{"formula": "polar orthorhombic HfO₂ whose cation sites are 3.12% Al and 3.12% Gd, with 1.56% of the O sites vacant to compensate", "case": "zero stress, one Hf₃₀AlGdO₆₃ SQS supercell, coherent switching path through the t-phase", "xc": "r2SCAN+rVV10", "remark": "the tetragonal structure is distorted", "average displacement of the anions with respect to the cations [Å]": 0.522, "average effective charge carried by an anion during switching [e]": -1.94}
{"formula": "bare Mo(110)", "case": "W atom (in C5O5W; bonded to 5 C, and to 2 Mo of the surface) of the adsorbed product of the step W(CO)6 → W(CO)5* + CO*, coverage 0.89 per nm²", "xc": "r2SCAN on r2SCAN+rVV10 geometries", "remark": "the product may have lower forms", "W Bader charge (ground state) [e]": 1.31, "final-state partial charge on W from Bader analysis, including the charge of the core hole [e]": 0.90, "ΔN_Bader of the adsorbate (core-hole state minus ground state, overestimates charge transfer)": 1.06}
{"formula": "trivalent silicon center (three Si-Si back bonds) plus added hydrogen near the (001) Si/Si₂N₂O boundary", "case": "z = 1.0 Å into Si, with z = 0 at interface 2", "xc": "hybrid DFT (HSE06)", "remark": "one site in one model; a lower structure may be missing; this method missed its lab check", "binding energy of H relative to a free H atom (positive if bound), charge state 0 before and after binding [eV]": 3.29, "hydrogen binding energy referenced to the free atom for a Fermi level at the silicon valence band edge (positive when bound) [eV]": 3.29, "binding energy referenced to a single H atom in vacuum (Fermi level midway between the Si VBM and CBM, positive for exothermic binding) [eV]": 3.29, "E_bind (isolated H atom reference, E_F = E_CBM(Si), > 0 if bound) [eV]": 3.09}
{"formula": "silicon (Si)", "case": "Ga-Ga pair (GaSi–GaSi), charge state -1, total spin 1/2, approximate point group D3d (-3m)", "xc": "hybrid DFT (HSE06)", "N↑ − N↓ summed over all Ga atoms [electrons]": 0.51, "N↑ − N↓ summed over all Si atoms [electrons]": 0.49}
{"formula": "surface dissociation step CH₃C(CH₃)NH* + * → CH₃C(CH₃)N* + H* on N/Ti-terminated TiN(100)", "xc": "rev-vdW-DF2", "remark": "this method missed its lab check", "forward barrier E_a,fwd, referenced to the adsorbed reactant [eV]": 1.11, "E_TS relative to the gas-phase reactant [eV]": 0.07}
{"formula": "otherwise clean Ge(001)-2×1, with one As atom as the first atom's partner in its dimer", "case": "reaction H* + H* → H2(g) (recombinative desorption) at neighbouring atoms of two dimers in one row (Ge-H and Ge-H), 2.56 nm² cell", "xc": "transition-state theory on r2SCAN+rVV10", "remark": "this method missed its lab check on barriers", "log10(k/s⁻¹) at 300 °C": -0.4, "log10(k/s⁻¹) at 400 °C": 1.6, "log10(k/s⁻¹) at 500 °C": 3.1}
{"formula": "cubic nickel monoaluminide (NiAl)", "sg": "Pm3̄m", "case": "Br diffusing interstitially", "xc": "DFT (r2SCAN)", "remark": "not checked against measurements; the small cell strains the interstitial, raising its energy; the small cell strains the saddle, raising its energy", "classical energy barrier to three-dimensional migration (no ZPE) [eV]": 0.37, "E_m (3D diffusion, with ZPE) [eV]": 0.36}
{"formula": "LiTaO3", "sg": "R3c", "case": "LiNbO3-type structure, in biaxial tension in (10-10), equal strains in the plane, free along its normal", "xc": "DFT (r2SCAN)", "remark": "past the first instability in r2SCAN", "ε_⊥ at biaxial strain ε_∥ = 6% [%]": -2.4, "ε_⊥ at biaxial strain ε_∥ = 8% [%]": -2.9, "ε_⊥ at biaxial strain ε_∥ = 9% [%]": -3.2, "ε_⊥ at biaxial strain ε_∥ = 10% [%]": -3.5}
{"formula": "underdense amorphous InGaZnO₄ of density 4.75 g/cm³", "case": "O atom (bonded to 2 In and 1 Ga; 2.73 Å from the defect) at interstitial H (charge +1; as a hydroxyl; nearest metals Ga at 2.4 Å, Zn at 2.6 Å, Ga at 3.2 Å, In at 3.2 Å and Ga at 3.4 Å)", "xc": "DFT (r2SCAN)", "remark": "such values missed their lab check; a learned potential made the glass; includes a lasting rearrangement of the glass", "¹⁷O NMR quadrupolar coupling parameter C_Q [MHz]": 5.27, "quadrupolar asymmetry parameter η_Q": 0.54}
{"formula": "single H2O inserted into amorphous In-Ga-Zn oxide (4:2:3 cation ratio) as an intact molecule or an OH pair", "case": "at a site beside a void where it rests at charge 0 as two hydroxyls, with O bonded to Zn at 2.02 Å, In at 2.18 Å, In at 2.43 Å, and O bonded to Zn at 2.01 Å, Zn at 2.07 Å, In at 2.42 Å, Fermi level at the conduction band minimum, against water vapour", "xc": "HSE06 (relaxed in HSE06)", "remark": "a learned potential made the glass; not checked against measurements, and a related check on crystals missed; without dispersion; one site in one model", "E_f (q = 0) [eV]": -0.53}
{"formula": "WH(O)₂Cl···AlH₂Cl product complex formed by gas-phase ligand exchange between WO₂Cl₂ and AlH₃", "case": "total electron spin 0", "xc": "PBE0-D3(BJ)//ωB97X-D3(BJ)", "remark": "not checked against measurements", "298 K enthalpy referenced to the isolated reactants [kJ/mol]": -152.8}
{"formula": "N_O defect in amorphous Ga₂O₃", "case": "at an O site with original Ga–O bond lengths of 1.82, 1.87 and 2.16 Å", "xc": "DFT (r2SCAN)", "remark": "a learned potential made the glass; not checked against measurements, and a related check on crystals missed; a single hole may be bound too weakly; one site in one model", "effective correlation energy U [eV]": 0.00}